| Formula | System | Theory | Remark | Result |
|---|---|---|---|---|
| β-Si3N4(0001) with NH2 and NH coverages of 6.0 and 6.0 nm⁻² | band of the symmetric N-H stretch of weakly hydrogen-bonded NH2 bonded to Si (4 modes per cell) at the reacting site before the step Ru(chd)(CO)3 → Ru(chd)(CO)2* + CO (chd = 1,3-cyclohexadiene), 1.5 nm² cell | PBEsol | not checked against measurements | IR intensity per cell with the field normal to the surface 9.0 km/mol |
| H/Si(110) (H-capped everywhere but the reacting site) | band of the bend of SiH bonded to three Si (the lower in wavenumber of 2 such; one mode per cell) at the reacting site after the step Si2H6(g) → SiH3* + SiH3* (at two bonded surface atoms (bare Si and bare Ge)), 1.3 nm² cell | PBEsol | not checked against measurements; the product may have lower forms; rough, from few k-points | per-cell infrared absorption intensity summed over x and y in the surface plane 230 km/mol |
| SiO2(101) (α-cristobalite, 4.9 single silanols/nm²) | band of the C-H stretch of CH3 bonded to N (one mode per cell) at the reacting site after the step O-H* + HfCp(NMe2)3 → O-Hf(NMe2)3* + CpH, 1.6 nm² cell | PBEsol | not checked against measurements; the product may have lower forms | IR intensity per cell with the field normal to the surface 4.4 km/mol |
| bare GaN(10-10) | band of the symmetric N-C stretch of CH3 bonded to N (4 modes per cell) at the reacting site after the step Hf(NMe2)4 → Hf(NMe2)3* + NMe2*, 1.0 nm² cell | PBEsol | not checked against measurements; the product may have lower forms; rough, from few k-points | per-cell infrared absorption intensity summed over x and y in the surface plane 88 km/mol |
| Mo(110) (clean) | band of the umbrella of CH3 bonded to three Mo (one mode per cell) at the reacting site after the step AlMe3 → AlMe2* + Me*, 1.1 nm² cell | rev-vdW-DF2 | not checked against measurements; the product may have lower forms | IR intensity per cell with the field normal to the surface 10 km/mol |
| amorphous InGaZnO4 with 6.9 OH/nm² | band of the bend of OH bonded to Ga (the higher in wavenumber of 2 such; one mode per cell) at the reacting site before the step O-H* + SiMe3(NMe2) → O-SiMe3* + HNMe2, 1.2 nm² cell | rev-vdW-DF2 | not checked against measurements; one small patch, and a learned potential made the glass | IR intensity per cell with the field normal to the surface 13 km/mol |
| hydroxylated monoclinic HfO2(-111), with 2.3 terminal OH and 2.3 bridging OH per nm² | band of the torsion of OH bonded to Hf (mixed with the Hf-O stretch of OH bonded to Hf; one mode per cell) at the reacting site before the step O-H* + InMe3 → O-InMe2* + CH4, 1.3 nm² cell | r²SCAN+rVV10 | not checked against measurements | IR intensity per cell with the field normal to the surface 61 km/mol |
| SH/H-terminated Ge(100)-(2×1) (one of each per dimer, all SH on the same side of the dimer row) | band of the Si-S stretch of S bonded to Ge and Si (one mode per cell) at the reacting site after the step S-H* + SiMe3(NMe2) → S-SiMe3* + HNMe2, 1.3 nm² cell | PBEsol | not checked against measurements; the product may have lower forms; rough, from few k-points | per-cell infrared absorption intensity summed over x and y in the surface plane 13 km/mol |
| TiN(111) with 1 ML O in the next-layer N positions and H on one third of the O | band of the rock of CH3 bonded to Si (mixed with the antisymmetric Si-C stretch of CH3 bonded to Si; the 2nd highest in wavenumber of 3 such; 2 modes per cell) at the reacting site after the step O-H* + SiMe3(NMe2) → O-SiMe3* + HNMe2, 0.9 nm² cell | PBEsol | not checked against measurements; an idealized termination; the product may have lower forms | IR intensity per cell with the field normal to the surface 0.0 km/mol |
| Ir(111)-(2×2)-O (fcc hollow, 1/4 ML) | band of the C-C stretch of CH bonded to two C and Ru (the lower in wavenumber of 2 such; one mode per cell) at the reacting site after the step RuCp2 → Ru(C5H5)* + C5H5*, 1.0 nm² cell | r²SCAN+rVV10 | not checked against measurements; the product may have lower forms | IR intensity per cell with the field normal to the surface 4.3 km/mol |
| hydroxylated α-Al2O3(0001) with a bridging OH density of 15.3 nm⁻² | band of the bend of OH bonded to two Al (the highest in wavenumber of 3 such; one mode per cell) at the reacting site before the step O-H* + SiPh(OMe)3 → O-SiPh(OMe)2* + MeOH, 1.4 nm² cell | rev-vdW-DF2 | not checked against measurements | IR intensity per cell with the field normal to the surface 2.3 km/mol |
| Ru(0001) (clean) | band of the antisymmetric N-H stretch of NH2 bonded to two Ru (one mode per cell) at the reacting site before the step NH2* → NH* + H* (earlier: NH2 is adsorbed alone), 1.0 nm² cell | rev-vdW-DF2 | not checked against measurements | IR intensity per cell with the field normal to the surface 0.0 km/mol |
| 4H-SiC(0001), with one OH on each top Si atom | band of the C-H stretch of CH3 bonded to N (one mode per cell) at the reacting site after the step O-H* + Hf(NMe2)4 → O-Hf(NMe2)3* + HNMe2, 1.0 nm² cell | r²SCAN+rVV10 | not checked against measurements; an idealized termination; the product may have lower forms | IR intensity per cell with the field normal to the surface 1.2 km/mol |